First-principles data

ScV4N5 (space group P4/mmm), neutral N vacancy (4-fold site), 30-atom cell | GGA-PBEsol | density of states within about 0.4 eV of the Fermi energy 0.569 states/eV per atom | spin polarization near the Fermi level -2.23 % | cell spin magnetic moment 0.782 μB | largest local spin magnetic moment μ_spin 0.058 μB